[GLLB-SC] Ga₆NP₅ (C222, orthorhombic), under biaxial strain of +2.4% in the (001) plane: electron effective mass = 0.12 m_e
[PBE+D2] TiSiC₂ (P3m1, trigonal), (0001) plane strained biaxially by +1.5%, remaining dimensions unchanged (remark: doubtful): electron effective mass = 0.31 m_e